Calculated properties

Calculations on Hf on Si's site in diamond cubic Si [Fd-3m] (neutral, Hf relaxed off the site, 1e20 defects/cm³, 300 K, relaxation-time approximation) with r²SCAN + T-matrix and Boltzmann transport (remark: this method missed its lab check) yield a phonon frequency (below which 50% of the heat is carried) of 3.3 THz and a phonon mean free path (below which 50% of the heat is carried) of 52 nm.